{"formula": "amorphous InGaZnO4 (cooled at 3 K/ps)", "case": "In atom (bonded to 6 O; 2.32 Å from the defect) at interstitial H (charge -1; as a hydroxyl; nearest metals In at 2.3 Å, Ga at 2.5 Å, In at 2.5 Å, Ga at 2.8 Å and Zn at 3.0 Å)", "xc": "r2SCAN", "remark": "not checked against measurements; a learned potential made the glass; metals trap two of the electrons, and in HSE06 such forms are almost never as stable as charge +1; without the cell's charged background, about 0.2 eV higher per unit of positive charge; with the core hole its sign may differ", "initial-state In 1s binding-energy shift (relative to its element's mean in the defect-free film) [eV]": 0.21, "initial-state In 1s binding-energy shift (relative to the same atom without the defect) [eV]": 0.45}
{"formula": "amorphous oxide with a metal composition of In:Ga:Zn = 5:1:3", "case": "In atom (bonded to 5 O and 1 H; to 5 O without the defect; 2.42 Å from the defect) at interstitial H (charge -1; as H on metal; nearest metals In at 1.8 Å, In at 2.3 Å, In at 2.4 Å, Zn at 2.7 Å and In at 3.4 Å)", "xc": "r2SCAN", "remark": "not checked against measurements; a learned potential made the glass; usually not the lowest form at this charge; includes a lasting rearrangement of the glass; without the cell's charged background, about 0.2 eV higher per unit of positive charge; with the core hole its sign may differ", "initial-state In 1s binding-energy shift (relative to its element's mean in the defect-free film) [eV]": 0.04, "initial-state In 1s binding-energy shift (relative to the same atom without the defect) [eV]": -0.07}
{"formula": "amorphous In-Ga-Zn oxide (In:Ga:Zn = 10:1:1)", "case": "In atom (bonded to 6 O; 3.98 Å from the defect) at interstitial H (charge -1; as a hydroxyl; nearest metals In at 2.6 Å, In at 2.6 Å, In at 2.8 Å, In at 2.9 Å and In at 3.0 Å)", "xc": "r2SCAN", "remark": "not checked against measurements; a learned potential made the glass; it may ionize in a larger cell; metals trap two of the electrons, and in HSE06 such forms are almost never as stable as charge +1; includes a lasting rearrangement of the glass; without the cell's charged background, about 0.2 eV higher per unit of positive charge; with the core hole its sign may differ", "initial-state In 1s binding-energy shift (relative to its element's mean in the defect-free film) [eV]": -0.60, "initial-state In 1s binding-energy shift (relative to the same atom without the defect) [eV]": -0.14}